post-perovskite MgGeO3 in Cmcm, P-on-Mg substitution (PMg), 1 of 6 replaced | r2SCAN | a-axis lattice constant: 2.855 Å | b lattice parameter: 9.719 Å | c-axis length: 7.642 Å | average distance from the dopant site to its 8 nearest neighbors: 2.331 Å | relative variation of the volume per atom: 15.55 %